First-principles data

| Formula | Space group | System | Method | Remark | Result |
|---|---|---|---|---|---|
| Sb_3 cluster on a 1T-SnS2 monolayer | - | no reaction with the surface | r2SCAN+rVV10 | this method missed its lab check | energy of the heaped or upright form relative to the flat-lying form 1.01 eV |
| second intermediate in the aqueous cleavage of the Si-N bond of Si(OSiH3)2(NH2)-NHSiH3 (a cluster model of silicon oxynitride) by F⁻ with NH4⁺ | - | 3 further explicit waters, etchant at 1 mol/L, its parts already together, associative path; at this point: adduct | ωB97M-V/SMD//B3LYP-D4 | - | Si–N(leaving group) Wiberg bond index 0.78; partial charge on the central Si from IAO population analysis 1.84 e; leaving N atom charge (IAO) -1.18 e; Wiberg index of the Si–F bond just formed 0.55 |
| amorphous gallium zinc oxide with an atomic Ga:Zn ratio of 1:2 | - | O atom (bonded to 2 Ga and 2 Zn; 3.34 Å from the defect) at an O vacancy holding two H (charge 0; as two H on metals; the missing O was bonded to 4 Zn; nearest metals Zn at 1.6 Å, Zn at 1.8 Å, Zn at 2.3 Å, Zn at 2.6 Å and Zn at 3.4 Å) | HSE06 on r2SCAN geometries | such values missed their lab check; a learned potential made the glass | ¹⁷O C_Q -3.61 MHz |
| BaZrO3 | Pm-3m | cubic perovskite structure | DFT-r2SCAN | - | unit cell dimension a 4.205 Å |